Calculated properties

diamond (C), +2.4% uniaxial strain parallel to [111] / AIREBO (force field) / strain energy per atom 13.72 meV/atom / uniaxial tensile stress (negative in compression) 31.33 GPa
RaSrSeTe in R3m / SCAN+rVV10 / average electron effective mass 0.39 m_e
HfCu₃S₄ in P4̄3m / PBEsol / ΔHf -0.61 eV atom⁻¹
WMoSe4 in Cm, at 4 GPa / HSE06+D3 (remark: without LO-TO splitting) / highest optical phonon frequency at Γ 364 cm^-1